Calculated properties

Compound & Space group & Case & Functional & Remark & Result \\
\hline
Ta2Nb4C3 & Cm & - & HSE03 & - & electronic density of states near the Fermi level (within about 0.4 eV) 0.268 states/eV per atom \\
Ta6TiC7 & R-3m, no. 166 & Mo incorporated on the Ta sublattice (site 3 of 3), Mo doping level: 5.56% & HSEsol & - & electronic density of states near the Fermi level (within about 0.4 eV) 0.250 states/eV per atom \\
BaPt2Zn2 & I4/mmm & La substituting for Ba, 1 in 5 & PET-OMat-S (machine-learned potential) & - & substitution energy E_sub -0.75 eV \\
BaIr & P63/mmc & - & vdW-DF3-opt2 & - & electronic density of states near the Fermi level (within about 0.2 eV) 1.426 states/eV per atom \\
K2BaBiH & P2/m, no. 10 & Rb incorporated on the Ba sublattice, 1 in every 6 substituted & DFT (r2SCAN) & doubtful & substitution energy E_sub 1.19 eV \\
FeRh4 & I4/mmm & (101) surface, 7.9 Å film & DFT (r2SCAN) & not the ground state; doubtful & electronic density of states near the Fermi level (within about 0.2 eV) 1.267 states/eV per atom; near-EF spin polarization 1.49 %; largest local magnetic moment (spin contribution) 3.416 Bohr magnetons \\
beta-AgGaO2 & - & (0 1 0) surface, 3.5-Å-thick slab & r2SCAN+rVV10+SOC & doubtful: it includes the strain energy of another functional's geometry & specific surface energy 1.20 J/m² \\
ZrRuIr2 & P4/mmm, no. 123 & - & DFT (r2SCAN) & - & unit-cell parameter a 3.957 Å; c-axis length 3.946 Å; ρ 15.50 g/cm³; avg. NN distance rNN 2.794 Å; average distance between Ir and its 12 nearest neighbours 2.796 Å \\